First-principles data

reaction Rh(MeCp)(chd)* → Rh(cyclo[C(CH2)CHCHCHCH])(chd)* + H* on Rh(111) precovered with 10.2 H per nm², 1.57 nm² cell, chd: 1,3-cyclohexadiene by rev-vdW-DF2 -> transition-state C–H bond length for the bond being broken 1.44 Å, imaginary frequency of the transition state (magnitude, rigid slab) 863 cm-1, net Bader charge of the adsorbate at the transition state 0.20 e, ZPVE correction to the forward barrier height -0.15 eV
decomposition of surface-bound Ir(CH$_{2}$CHCH$_{2}$)$_{3}$ to surface-bound Ir(CH$_{2}$CHCH$_{2}$)$_{2}$(CH$_{2}$CCH$_{2}$) and H on Ir(111) with 5.0 coadsorbed CH$_{3}$C per nm², 1.61 nm² cell by rev-vdW-DF2 (remark: the barrier may be too low, as DFT didn't follow the whole path) -> transition-state C–H bond length for the bond being broken 1.71 Å, imaginary frequency of the transition state (magnitude, rigid slab) 360 cm-1, net Bader charge of the adsorbate at the transition state -0.03 e, ZPVE correction to the forward barrier height -0.14 eV
HCHO(ads) → HCO(ads) + H(ads) on C54-TiSi$_{2}$(131) (Si/Ti termination, a < b < c) by rev-vdW-DF2 -> transition-state C–H bond length for the bond being broken 1.71 Å, imaginary frequency of the transition state (magnitude, rigid slab) 914 cm-1, net Bader charge of the adsorbate at the transition state -1.57 e, ZPVE correction to the forward barrier height -0.16 eV
dissociation of adsorbed Ni(CH$_{2}$CHCH$_{2}$)$_{2}$ into adsorbed Ni(CH$_{2}$CHCH$_{2}$)(CH$_{2}$CHCH) and H on the Cl-covered, Si-terminated NiSi$_{2}$(111) surface (7.8 Cl nm⁻²), 1.15 nm² cell by rev-vdW-DF2 (remark: the surface itself rearranges; the layer rearranges into a higher form than its reference, and a lower one may exist) -> transition-state C–H bond length for the bond being broken 1.74 Å, imaginary frequency of the transition state (magnitude, rigid slab) 693 cm-1, net Bader charge of the adsorbate at the transition state -0.28 e, ZPVE correction to the forward barrier height -0.18 eV
the reaction CH3CHCHNCH3* → CH3CCHNCH3* + H* on Al/Cu-terminated θ-CuAl2(101) by rev-vdW-DF2 -> transition-state C–H bond length for the bond being broken 1.61 Å, imaginary frequency of the transition state (magnitude, rigid slab) 1047 cm-1, net Bader charge of the adsorbate at the transition state -1.39 e, ZPVE correction to the forward barrier height -0.17 eV
reaction Ni(CH2CHCH2)(Cp)* → Ni(CH2CHCH)(Cp)* + H* on Al/Ni-terminated NiAl(110) precovered with 10.7 H per nm², 0.94 nm² cell by rev-vdW-DF2 (remark: the barrier may be too high, as the path starts above the reactants' lowest state) -> transition-state C–H bond length for the bond being broken 1.86 Å, imaginary frequency of the transition state (magnitude, rigid slab) 452 cm-1, net Bader charge of the adsorbate at the transition state -0.88 e, ZPVE correction to the forward barrier height -0.15 eV
CH$_{3}$CH* → CH$_{3}$C* + H* on the Ni/Si-terminated NiSi(010) surface (lattice parameters b < a < c) by rev-vdW-DF2 -> transition-state C–H bond length for the bond being broken 1.74 Å, imaginary frequency of the transition state (magnitude, rigid slab) 916 cm-1, net Bader charge of the adsorbate at the transition state -1.41 e, ZPVE correction to the forward barrier height -0.14 eV